First-principles data

According to optB88-vdW//rev-vdW-DF2, the reaction W(CH3)6(g) + 6 H2O(g) → W(s) + 6 CO(g) + 15 H2(g) (remark: this method missed its lab check, putting depositions too far uphill) has an electronic reaction energy of 8.79 eV, a reaction free energy with each gas at 1 bar (200 °C) of -2.41 eV, a reaction free energy with each gas at 1 bar (300 °C) of -4.13 eV and a reaction free energy with each gas at 1 bar (400 °C) of -5.89 eV. At the r2SCAN+rVV10//rev-vdW-DF2 level, the reaction Co(Me-amd)2(g) + 8 H2O(g) → Co(s) + 4 CO2(g) + 4 HCN(g) + 15 H2(g) (Me-amd: N,N'-dimethylacetamidinate) (remark: this method missed its lab check, putting depositions too far uphill) shows an electronic reaction energy of 11.80 eV, a reaction free energy with each gas at 1 bar (200 °C) of 0.64 eV, a reaction free energy with each gas at 1 bar (300 °C) of -1.04 eV and a reaction free energy with each gas at 1 bar (400 °C) of -2.76 eV. At the RPBE//rev-vdW-DF2 level, the reaction Mo(C₆H₆)₂(g) + 8 SiHCl₃(g) → MoSi₂(s) + 2 C₆H₆(g) + 6 SiCl₄(g) + 4 H₂(g) (remark: this method missed its lab check, putting depositions too far uphill) shows an electronic reaction energy of -2.60 eV, a reaction free energy with each gas at 1 bar (200 °C) of -3.89 eV, a reaction free energy with each gas at 1 bar (300 °C) of -4.13 eV and a reaction free energy with each gas at 1 bar (400 °C) of -4.37 eV. At the rev-vdW-DF2 level, the reaction CoCp(CO)2(g) + 5/2 SiH2I2(g) → CoSi2(s) + CpH(g) + 1/2 SiI2(g) + 2 CO(g) + 4 HI(g) (remark: this method missed its lab check, putting depositions too far uphill) shows an electronic reaction energy of 3.25 eV, a reaction free energy with each gas at 1 bar (200 °C) of 0.53 eV, a reaction free energy with each gas at 1 bar (300 °C) of 0.02 eV and a reaction free energy with each gas at 1 bar (400 °C) of -0.49 eV. According to RPBE//rev-vdW-DF2, the reaction Ti(CH3)2Cp2(g) + 2 SiH3CH3(g) → TiSi2(s) + 14/3 CH3CCH(g) + 14/3 H2(g) (remark: this method missed its lab check, putting depositions too far uphill) has an electronic reaction energy of 7.64 eV, a reaction free energy with each gas at 1 bar (200 °C) of 2.58 eV, a reaction free energy with each gas at 1 bar (300 °C) of 1.67 eV and a reaction free energy with each gas at 1 bar (400 °C) of 0.75 eV. According to optB88-vdW//rev-vdW-DF2, the reaction MoCp2Cl2(g) + CH3OH(g) → Mo(s) + 2 CpH(g) + CO(g) + 2 HCl(g) (remark: this method missed its lab check, putting depositions too far uphill) has an electronic reaction energy of 2.81 eV, a reaction free energy with each gas at 1 bar (200 °C) of 0.21 eV, a reaction free energy with each gas at 1 bar (300 °C) of -0.25 eV and a reaction free energy with each gas at 1 bar (400 °C) of -0.71 eV. At the r2SCAN+rVV10//rev-vdW-DF2 level, the reaction Ir(EtCp)(chd)(g) + 39/4 O2(g) → Ir(s) + C6H6(g) + 7 CO2(g) + 11/2 H2O(g) (chd: 1,3-cyclohexadiene) (remark: this method missed its lab check, putting depositions too far uphill) shows an electronic reaction energy of -40.79 eV, a reaction free energy with each gas at 1 bar (200 °C) of -42.37 eV, a reaction free energy with each gas at 1 bar (300 °C) of -42.74 eV and a reaction free energy with each gas at 1 bar (400 °C) of -43.11 eV. According to optB88-vdW//rev-vdW-DF2, the reaction Ru(acac)2(CO)2(g) → Ru(s) + 6 CH2CO(g) + H2(g) (acac: acetylacetonate) (remark: this method missed its lab check, putting depositions too far uphill) has an electronic reaction energy of 8.90 eV, a reaction free energy with each gas at 1 bar (200 °C) of 3.34 eV, a reaction free energy with each gas at 1 bar (300 °C) of 2.35 eV and a reaction free energy with each gas at 1 bar (400 °C) of 1.37 eV.